Calculated properties

Chevrel phase HoMo6S8 | r²SCAN | wavelength of the reflectance dip 460 nm | dip reflectivity R_dip 39 %
Sr2MgPt3Zn4 (space group P-4m2, No. 115) | r²SCAN | wavelength of the reflectance dip 700 nm | dip reflectivity R_dip 63 %
YScPtZn (space group F-43m, No. 216) | r²SCAN | wavelength of the reflectance dip 450 nm | dip reflectivity R_dip 24 %
SrMg2Zn2Si2 (space group R-3m, No. 166) | r²SCAN | wavelength of the reflectance dip 650 nm | dip reflectivity R_dip 42 %
Ba2NiRuGa6 (space group R-3m) | r²SCAN | wavelength of the reflectance dip 560 nm | dip reflectivity R_dip 46 %
Y5Rh4Zn (space group P4/mmm, No. 123) | r²SCAN | wavelength of the reflectance dip 470 nm | dip reflectivity R_dip 35 %
NpSiH (space group Cmcm, No. 63) | r²SCAN | wavelength of the reflectance dip 480 nm | dip reflectivity R_dip 41 %
Zr2RuPd (space group P4/mmm, No. 123) | r²SCAN | wavelength of the reflectance dip 410 nm | dip reflectivity R_dip 40 %
RhInGa2 (space group Cmcm, No. 63) | r²SCAN | wavelength of the reflectance dip 550 nm | dip reflectivity R_dip 51 %
Ti2V2Ir (space group I4/mmm, No. 139) | r²SCAN | wavelength of the reflectance dip 400 nm | dip reflectivity R_dip 50 %
ZrPt3Al2 (space group P63/mmc, No. 194) | r²SCAN | wavelength of the reflectance dip 440 nm | dip reflectivity R_dip 38 %
La4NbN5 (space group I4, No. 79) | r²SCAN | wavelength of the reflectance dip 640 nm | dip reflectivity R_dip 12 %
ThGeTe (space group I4/mmm) | r²SCAN+rVV10 | wavelength of the reflectance dip 660 nm | dip reflectivity R_dip 32 %
Ba5Pd6 (space group Cmmm, No. 65) | r²SCAN | wavelength of the reflectance dip 490 nm | dip reflectivity R_dip 39 %
MgGaSn (space group P-1, No. 2) | r²SCAN | wavelength of the reflectance dip 420 nm | dip reflectivity R_dip 66 %
Sc3Zr2NbN6 (space group C2/m, No. 12) | r²SCAN | wavelength of the reflectance dip 400 nm | dip reflectivity R_dip 11 %